Calculated properties

According to optB88-vdW on rev-vdW-DF2 geometries, an ordered monolayer of the thiol C6H6S (R-SH → RS* + ½ H2, R = phenyl) on (111) face of bare iridium (packing density 3.93 molecules/nm², 2 per supercell) (remark: not checked against measurements; a thicker slab probably binds a little more strongly) has a per-molecule reaction energy ΔE_r (from the uncoated surface and gaseous reactant, ΔE_r < 0 favorable) of -1.97 eV. According to PBEsol on r2SCAN geometries, Sb migration by the vacancy mechanism in ScAl (Pm-3m) (on Al's site, paired with a vacancy of Al) (remark: the same calculation in r2SCAN missed its lab check; the whole cell distorts, so it may depend on the cell's size; an upper bound) has a Q at fixed vacancy concentration of 2.21 eV. At the HSE06 on r2SCAN geometries level, MgZnO2 (Pmc2₁) with 12.5% Ge substitution for Zn (2.6×10²¹ cm⁻³) (long-range-ordered alloy, q = 0 dopant with periodic images, r2SCAN lattice of the undoped host, site point group m, no SOC) (remark: not checked against measurements) shows a calculated intrinsic band gap of the host material of 3.845 eV. At the binary-encounter-Bethe (BEB) theory on G0W0 levels//ωB97X-D3(BJ) level, gaseous WBr2 (name: tungsten dibromide) (remark: not checked against measurements) shows a k_ion (Maxwellian electrons, k_BT = 2 eV) of 7.7e-16 m³/s, a k_ion (Maxwellian electrons, k_BT = 3 eV) of 5.4e-15 m³/s, a k_ion (Maxwellian electrons, k_BT = 5 eV) of 3e-14 m³/s and a k_ion (Maxwellian electrons, k_BT = 10 eV) of 1.3e-13 m³/s. According to a mean-field microkinetic model on r2SCAN+rVV10//rev-vdW-DF2 (worse than guessing on published processes), tungsten thermal ALD on W(110), precursor WCl5, second reactant HI, third reactant H2 (doses: 10 Pa for 2 s then 100 Pa for 10 s then 100 Pa for 10 s, with 5 s purges) (remark: this model missed its lab check; depends on steps whose barriers are unknown; self-limited growth) has a net W atom uptake per ALD cycle at 300 °C of 0.29 atoms/nm² and a net W atom uptake per ALD cycle at 400 °C of 0.85 atoms/nm². At the HSE06 level, wurtzite GaN alloyed with Sr and Ge at 4.17% and 4.17% of the cation sites, respectively (zero pressure, one Ga44Sr2Ge2N48 SQS) (remark: not checked against measurements) shows a static dielectric constant in the c-plane, strain-clamped of 9.60 and a clamped static relative permittivity along the c axis of 10.68. According to HSE06 ΔSCF on r2SCAN geometries, an O atom (of a hydroxyl; neighbours Zn at 1.99 Å (which has 4 O), Zn at 2.02 Å (4 O), Zn at 2.02 Å (3 O); H at 1.001 Å; 1.0 Å from the defect) at interstitial H (charge -1; as a hydroxyl; nearest metals Zn at 2.1 Å, Zn at 2.3 Å, Zn at 2.4 Å, In at 2.5 Å and In at 2.7 Å) in amorphous 2:1:3 indium-gallium-zinc oxide (remark: a learned potential made the glass; the structure isn't a minimum in HSE06; metals trap two of the electrons, and in HSE06 such forms are almost never as stable as charge +1; includes a lasting rearrangement of the glass; without the cell's charged background, about 0.2 eV higher per unit of positive charge) has a ΔE_B(O 1s) with respect to the pristine-film O average of 1.06 eV. At the PBEsol on HSE06 geometries level, B on Si's site next to P on Si's site in HfSiO4 (I41/amd) (charge -1, spin 1/2, about C1 symmetry, nucleus: O with 1 P at 1.60 Å and 2 Hf at 2.21 to 2.28 Å, 1.6 Å from the atom with the most spin) (remark: this charge is never the stable one) shows an isotropic hyperfine interaction with the oxygen-17 nucleus of -16.4 MHz, a ¹⁷O anisotropic HFCC A_aniso (A∥ = A_iso + 2A_aniso) of -3.82 MHz, a ¹⁷O quadrupolar coupling constant C_Q of -5.32 MHz and a N↑ − N↓ in the atom's Voronoi cell of 0.025 electrons. At the HSE06 level, the B-Ga pair (B_Ga–Ga_As) in gallium arsenide (lowest-energy configuration for each charge state) shows a ΔV_rel (q = -1, E_F = E_V) of -17.9 Å³, a relaxation volume of the defect with charge -1, electron chemical potential at the CBM of -36.6 Å³, a lowest (most negative or least positive) strain derivative of the formation energy among defect orientations, (001) biaxial tension, charge state -1, Fermi level at the valence band maximum of 65 meV/%, a maximum dE_f/dε over defect orientations for biaxial tensile strain in the (001) plane, q = -1, E_F at the VBM of 106 meV/%, a minimum ∂E_form/∂ε over orientations, uniaxial tension along [110] with lateral relaxation, charge state -1, Fermi level at E_v of 26 meV/% and a maximum strain derivative of the defect formation energy over orientations, uniaxial tension along [110], charge state -1, Fermi level at the VBM of 75 meV/%. According to r2SCAN+rVV10//rev-vdW-DF2, the formation of Ru(CO)3* and CO* from Ru(CO)4* on the (0001) facet of Ru already carrying 3.9 CO* per nm² (A = 1.02 nm²) (remark: the same calculation in rev-vdW-DF2 missed its lab check on clean surfaces' barriers; the barrier may be far too high, as the top wasn't joined to the reactant; no saddle, as the path falls straight to the products) has a barrier along the proposed path, relative to the gas-phase reactant of -4.31 eV. According to r2SCAN ΔSCF on HSE06 geometries, a Si atom (bonded to 2 O at 1.64 to 1.66 Å, 1 C at 1.87 Å and 1 Si at 2.51 Å; 1.5 Å from the defect's centre; 0.4 Å into the amorphous SiO2 from the interface) at an O vacancy (charge 0; 0.3 Å into the amorphous SiO2 from the interface) in a stack of SiO2 on (1-100) 4H-SiC (remark: atoms' shifts narrowly missed their lab check; one small model of the interface; the frozen core made Si's shifts 12% too large in test molecules) has a Si 2p CLS vs. the same atom with the defect absent of -0.77 eV. At the HSE06-D3(BJ)//r2SCAN+rVV10 with a CCSD(T) cluster correction level, the etch step (*O)SiF3 + H2O(g) → *OH + SiF3(OH)(g) (H2O breaking the last Si-O back bond; once the site has reacted with 1 HF) on F-terminated α-quartz SiO2(0001) (9.7 F/nm²) (in-plane cell area of 1.44 nm²) (remark: not checked against measurements) shows a ΔE_ads prior to reaction (< 0 when bound) of -0.27 eV, a reaction energy from separated reactants to separated products of 0.25 eV, a ΔE_rxn from isolated reactants to adsorbed products (before desorption) of -0.26 eV and a desorption energy of the gas-phase product of 0.51 eV. At the r2SCAN+rVV10//rev-vdW-DF2 level, the formation of Al(CH3)2* and H* from AlH(CH3)2* on the Al/Sc-terminated Al3Sc(111) slab with CH3 preadsorbed at a surface density of 8.6 nm⁻² (A = 1.16 nm²) (remark: the same calculation in rev-vdW-DF2 missed its lab check on clean surfaces' barriers; it binds differently on the clean surface) shows an E_TS(covered) − E_TS(clean), both relative to the gas phase of 2.10 eV. At the ωB97X-D3(BJ) level, an intermediate of the gas-phase ligand exchange Sc(Me-amd)3 + BH3 → ScH(Me-amd)2 + BH2N(C(CH3)(NCH3))(CH3) (singlet, with both the old and the new bonds; Me-amd: N,N'-dimethylacetamidinate) shows an entropy minus the summed entropies of the isolated reactants, all at 1 bar and 298 K of -173.5 J/(mol K), a Sc–B bond length (additional bond between the reactants) of 2.56 Å, a Sc–B Mayer BO (additional inter-reactant bond) of 0.27, a Sc–H bond length (additional bond between the reactants) of 2.16 Å, a Sc–H Mayer BO (additional inter-reactant bond) of 0.18 and a net Hirshfeld charge on the first reactant moiety of 0.25 e. At the HSE06 ΔSCF on r2SCAN+rVV10 geometries level, a C atom (in CH3AlCl; bonded to 3 H and Al) of the adsorbed product of the step O-H* + AlMe2Cl → O-AlMeCl* + CH4 on hydroxylated monoclinic HfO2(001) surface (7.6 bridging OH/nm²) (θ = 0.95 nm⁻²) (remark: its lab check passed, but had no case like this; the product may have lower forms) shows a C 1s BE (vs. E_vac of the adsorbate-free surface, one-point calibration to experiment) of 288.13 eV. At the HSE06 on r2SCAN geometries level, an O atom (bonded to 2 In and 2 Zn; 2.64 Å from the defect) at interstitial H (charge -1; as H on metal; nearest metals In at 1.8 Å, Zn at 1.9 Å, Zn at 2.1 Å, In at 2.9 Å and In at 2.9 Å) in non-crystalline In-Zn oxide of metal composition In:Zn = 1:2 (remark: such values missed their lab check; a learned potential made the glass; usually not the lowest form at this charge) shows a C_Q (e²qQ/h) of ¹⁷O of -3.08 MHz. According to r2SCAN, As substituting for Y in cubic yttrium oxide (at the 8a Wyckoff position with 6 O nearest neighbours, average distance 2.28 Å) (remark: this charge state isn't settled) has a d_NN(As–O) at q = -4 of 2.18 Å and an As off-site displacement, q = -4 of 1.26 Å. According to r2SCAN+rVV10, the band of the Si-H stretch of SiH bonded to three Si (mixed with the Ge-H stretch of GeH3 bonded to Si; 3 modes per cell) at the reacting site after the step Ge2H6(g) → GeH3* + GeH3* (at two bonded surface atoms (bare Si and bare Ge)) on H-terminated Si(110) (apart from the reaction site) (simulation cell of 1.3 nm²) (remark: the product may have lower forms) has an avg. bond length (stretching bonds) of 1.492 Å, a longitudinal interatomic force constant (Cartesian IFC) of the bond of 16.0 eV/Å² and an assigned motion's contribution to the vibrational band of 65 %. At the r2SCAN level, BeSe (F-43m) (in tension along [100], other stresses relaxed) (remark: on a k-mesh that may miss the band edges) shows a calculated bandgap under a tensile strain of 12.5% of 2.66 eV, a calculated bandgap under a tensile strain of 15% of 2.58 eV, a calculated bandgap under a tensile strain of 17.5% of 2.50 eV, a calculated bandgap under a tensile strain of 20% of 2.42 eV, a calculated bandgap under a tensile strain of 22.5% of 2.34 eV and a calculated bandgap under a tensile strain of 25% of 2.26 eV. According to r2SCAN, O diffusion along the coincidence interface of Rh(111) with O-terminated α-quartz SiO2(0001) (13:4 lattice match, 13.9° rotation, strains of -1.5% and -1.5% in SiO2) (remark: this method missed its lab check; an idealized interface; some host atoms leave their sites in the lowest form) has an energy of the O interstitial relative to the lowest-energy O configuration there of 0.00 eV. At the r2SCAN level, Au substituting for Mo in molybdenum phosphide (P-6m2) shows a QTAIM atomic charge q(Au) of -0.12 e, a μ(Au) of 0 μ_B, a defect relaxation volume of 6.4 Å³, a minimum Au-P distance of 2.54 Å and a minimum Au-Mo distance of 3.20 Å. At the r2SCAN level, interstitial As in zinc-blende ZnS (F-43m) (remark: the guest may have taken a host atom's site) shows a d_NN(As–S) at q = +3 of 2.27 Å. At the r2SCAN+rVV10 level, the band of the antisymmetric C-H stretch of CH3 bonded to In (4 modes per cell) at the reacting site after the step InMe3 → InMe2* + Me* on clean (111) surface of rhodium (simulation cell of 1.0 nm²) (remark: such values missed their lab check in r2SCAN+rVV10; the product may have lower forms) shows a harmonic wave number of the lowest-energy mode in the band of 3110 cm-1 and a ν̃_harm of the band's highest-wavenumber component of 3125 cm-1. According to LC-ωPBE-D3(BJ)/SMD//B3LYP-D4, the reaction of HCl with Ga(OH)2(H2O)–AsH2 (model compound for GaAs) that cleaves the Ga–As linkage in aqueous solution (3 more waters included explicitly, 1 mol dm⁻³ etchant with its components already associated, metal first takes up the new ligand) (remark: this method missed its lab check; the change with temperature is unreliable; the metal has fewer neighbors than in many solids, so may react far more easily than its film; the metal may hold too few waters; ωB97M-V's barriers on metals are below measured ones) has a log10 of the pseudo-first-order Eyring rate constant per bond in s⁻¹ at 80 °C and 1 mol/L preassociated etchant of 2.6. At the rev-vdW-DF2 level, the reaction SiH3CH3* → CH3* + SiH3* on Co/Si-terminated CoSi(100) precovered with 1.9 (EtCp) per nm² (A = 1.56 nm²) (remark: this method missed its lab check on clean surfaces' barriers; it may split as it lands) shows an E_TS − E_IS, with the adsorbed reactant as initial state of 0.94 eV. According to ωB97M-V/SMD//B3LYP-D4, the aqueous reaction in which H2O2 combined with HF oxidizes the silicon–silicon bond of SiF3-SiH3 (a molecular model of silicon) (stepwise oxidation by 1 molar preassociated etchant with 3 added explicit waters) (remark: this method missed its lab check) has a complexation free energy at 25 °C (reactant complex minus separated reactants) of 27.8 kJ/mol, a G(TS1) − ΣG(isolated reactants) at 25 °C (Si–O bond formation and 2 H transfers) of 37.2 kJ/mol, a G_rel of the intermediate (adduct, 25 °C, separated reactants as reference) of 33.0 kJ/mol, a Gibbs energy of the second transition state relative to the separated reactants (2 Si-O bonds form, Si-Si breaks, O-O breaks and H transfer, 25 °C) of 65.3 kJ/mol and a product-complex free energy at 25 °C, referenced to the free reactants of -551.2 kJ/mol. At the HSE06 level, V_O near an interface of ZrO2/SiO2/Si(001) (depth 4.7 Å into a-ZrO2 from the second SiO2–ZrO2 interface (interface 3), bonded to 3 Zr) (remark: one site in one model; this method missed its lab check) shows an isotropic hyperfine coupling constant A_iso of the 91Zr nucleus with the most spin density, charge state +1 of -272.5 MHz. According to r2SCAN on HSE06 geometries, P on Si's site in ZrSiO4 (I41/amd) (charge -2, spin 1/2, about C1 symmetry, nucleus: Si with 4 O at 1.66 to 1.74 Å and 1 P at 2.45 Å, 2.45 Å from the atom with the most spin) (remark: this charge is never the stable one; the isotropic part lacks core polarization) has a ²⁹Si isotropic hyperfine coupling constant of -39.4 MHz and an axial spin-dipolar term b of the ²⁹Si A-tensor (A∥ = a_iso + 2b) of -4.30 MHz. At the r2SCAN level, interstitial C at the Σ5 (310)[001] symmetric tilt grain boundary in fcc Cu (one C atom per 0.20 nm² of boundary, pulled along its normal at 0 K with the lateral lattice held, 40-site bicrystal 3.6 Å across at its narrowest with boundaries 12 Å apart, strain counted from the clean bicrystal's length, tension positive) shows a normal stress σ at a strain of 18% of 15.6 GPa, a normal stress σ at a strain of 18.75% of 15.4 GPa and a normal stress σ at a strain of 19.5% of 12.3 GPa. According to r2SCAN+rVV10, hexafluoroacetylacetone (enol) adsorbed on hydroxylated bixbyite In2O3(111), with 3.4 bridging OH per nm² (coverage 0.56 per nm², reacted: split into C5HO2F6 (on In) and H (on O), 1 O-H bond opened) (remark: not checked against measurements; other products may be lower) has a reactive adsorption energy from the gas (negative if exothermic) of -2.07 eV. At the HSE06 on r2SCAN geometries level, a Ga atom (bonded to 4 O; 3.87 Å from the defect) at an O vacancy holding one H (charge -1; as H on metal; the missing O was bonded to 3 Ga; nearest metals Ga at 1.7 Å, Ga at 1.8 Å, Ga at 2.2 Å, Zn at 2.9 Å and Ga at 3.1 Å) in non-crystalline Ga-Zn oxide of metal composition Ga:Zn = 2:1 (remark: such values missed their lab check; a learned potential made the glass; metals trap two of the electrons) shows a ⁷¹Ga QCC (C_Q) of 22.1 MHz. At the LDA level, vacancy-compensated Gd-doped HfO2 in the antipolar Pbca structure, 6.25% Gd on cation sites, 1.56% V_O on O sites (lattice-matched to the polar phase's (001) plane under +3% biaxial strain, own minimum-energy orientation, cation disorder from a single Hf30Gd2O63 SQS) (remark: not checked against measurements) shows a shortest pseudocubic lattice parameter of 4.861 Å, a length of the middle pseudocubic axis of 5.145 Å and a longest pseudocubic lattice constant of 5.355 Å.